{"formula": "alpha-quartz GeO2", "sg": "P3121", "case": "(0001) surface, 5.7 Å film", "xc": "PBEsol", "surface energy per unit area [J m-2]": 1.73}
{"formula": "SnOS", "sg": "P2₁3", "case": "(001) face, 11.5 Å film", "xc": "revTPSS", "remark": "doubtful: it includes the strain energy of another functional's geometry", "surface energy per unit area [J m-2]": 0.77}
{"formula": "RuAl₂", "sg": "I4/mmm", "case": "(100) face, 6.2 Å film", "xc": "RPBE", "remark": "doubtful: it includes the strain energy of another functional's geometry", "surface energy per unit area [J m-2]": 2.43}
{"formula": "ordered Mg₀.₅Cd₀.₅Se", "sg": "R3m", "case": "(11-20) face, 6.4 Å film", "xc": "WC", "remark": "doubtful: it includes the strain energy of another functional's geometry", "surface energy per unit area [J m-2]": 0.44}
{"formula": "ordered Ga₀.₂Al₀.₈As", "sg": "Imm2", "case": "(100) face, 8.0 Å film", "xc": "PBEsol", "surface energy per unit area [J m-2]": 0.79}
{"formula": "ordered PbS₀.₅Se₀.₅", "sg": "R-3m", "case": "(11-20) face, 8.6 Å film", "xc": "PBE", "surface energy per unit area [J m-2]": 0.24}
{"formula": "rutile SnO2", "sg": "P42/mnm", "case": "(100) surface, 11.9 Å film", "xc": "revPBE", "remark": "doubtful: it includes the strain energy of another functional's geometry", "surface energy per unit area [J m-2]": 0.88}
{"formula": "B2 PdAl", "case": "(110) face, 8.6 Å film", "xc": "optB88-vdW", "remark": "doubtful: it includes the strain energy of another functional's geometry", "surface energy per unit area [J m-2]": 1.30}
{"formula": "Ag₂HgSiTe₄", "sg": "I-42m", "case": "(100) face, 15.5 Å film", "xc": "LDA", "surface energy per unit area [J m-2]": 0.51}
{"formula": "TiNiSi2", "sg": "Pmn21", "case": "(100) surface, 9.5 Å film", "xc": "PBE", "surface energy per unit area [J m-2]": 1.33}
{"formula": "PtPd₂", "sg": "I4/mmm", "case": "(001) face, 17.8 Å film", "xc": "PBE", "surface energy per unit area [J m-2]": 1.58}
{"formula": "Ta₂V", "sg": "I4/mmm", "case": "(110) face, 11.2 Å film", "xc": "vdW-DF-cx", "remark": "doubtful: it includes the strain energy of another functional's geometry", "surface energy per unit area [J m-2]": 2.75}
{"formula": "matlockite PbFCl", "case": "(100) face, 10.2 Å film", "xc": "LDA", "remark": "doubtful: it includes the strain energy of another functional's geometry", "surface energy per unit area [J m-2]": 0.49}
{"formula": "ordered PtGe₀.₅Si₀.₅", "sg": "Pmn2₁", "case": "(100) face, 5.5 Å film", "xc": "WC", "remark": "doubtful: it includes the strain energy of another functional's geometry", "surface energy per unit area [J m-2]": 1.58}
{"formula": "TiGeO₄", "sg": "Cmmm", "case": "(100) face, 9.6 Å film", "xc": "PBEsol", "surface energy per unit area [J m-2]": 0.77}
{"formula": "Li4WO4", "sg": "I4/m", "case": "(101) surface, 8.8 Å film", "xc": "PBE", "surface energy per unit area [J m-2]": 0.35}
{"formula": "VO2", "sg": "Pnma", "case": "(010) surface, 3.8 Å film", "xc": "PBE+U", "remark": "doubtful: it includes the strain energy of another functional's geometry", "surface energy per unit area [J m-2]": 0.43}
{"formula": "NaCl-type ScC", "case": "(001) face, 4.6 Å film", "xc": "rVV10", "surface energy per unit area [J m-2]": 1.54}
{"formula": "α-quartz SiO₂", "case": "(0001) face, 5.4 Å film", "experimental value": "SiO2 (quartz, P3121): mean surface energy 0.78 J/m² (powder)", "xc": "r2SCAN", "surface energy per unit area [J m-2]": 2.56}
{"formula": "Te₈S", "sg": "C2", "case": "(100) face, 3.7 Å film", "xc": "PBE", "remark": "doubtful: it includes the strain energy of another functional's geometry", "surface energy per unit area [J m-2]": 0.16}
{"formula": "CoAg", "sg": "P-6m2", "case": "(11-20) face, 4.1 Å film", "xc": "MACE-MPA-0 (machine-learned potential)", "surface energy per unit area [J m-2]": 1.12}
{"formula": "W3Ag2", "sg": "Fmmm", "case": "(010) surface, 8.9 Å film", "xc": "AM05", "remark": "doubtful: it includes the strain energy of another functional's geometry", "surface energy per unit area [J m-2]": 2.45}
{"formula": "TlInS₂-II", "case": "(11-20) face, 7.7 Å film", "xc": "LDA", "remark": "doubtful: it includes the strain energy of another functional's geometry", "surface energy per unit area [J m-2]": 0.50}
{"formula": "In₃AlGa₂P₃As₃", "sg": "P31m", "case": "(10-10) face, 18.5 Å film", "xc": "PBE", "surface energy per unit area [J m-2]": 0.34}
{"formula": "Nb₂Se₃", "sg": "P2₁/m", "case": "(010) face, 3.4 Å film", "xc": "PET-OMat-S (machine-learned potential)", "surface energy per unit area [J m-2]": 0.57}
{"formula": "MnNi₄", "sg": "I4/mmm", "case": "(110) face, 6.9 Å film", "xc": "MEAM (force field)", "surface energy per unit area [J m-2]": 1.86}
{"formula": "orthorhombic PtSi", "sg": "Pnma", "case": "(001) surface, 5.9 Å film", "xc": "PET-OMat-S (machine-learned potential)", "surface energy per unit area [J m-2]": 1.24}
{"formula": "Ta₂GaC MAX phase", "case": "(10-10) face, 5.4 Å film", "xc": "PBEsol", "surface energy per unit area [J m-2]": 2.82}
{"formula": "ordered Cd₀.₈Zn₀.₂Te", "sg": "R3m", "case": "(11-20) face, 9.1 Å film", "xc": "PBEsol", "surface energy per unit area [J m-2]": 0.25}
{"formula": "AgCd", "sg": "P-6m2", "case": "(11-20) surface, 6.0 Å film", "xc": "PET-MAD-S 1.6 (machine-learned potential)", "surface energy per unit area [J m-2]": 0.83}
{"formula": "Ga₃As₂P", "sg": "I-4m2", "case": "(100) face, 8.0 Å film", "xc": "r2SCAN", "surface energy per unit area [J m-2]": 0.77}
{"formula": "Ta2O5", "sg": "Pmmn", "case": "(010) surface, 13.1 Å film", "xc": "PBE", "surface energy per unit area [J m-2]": 0.60}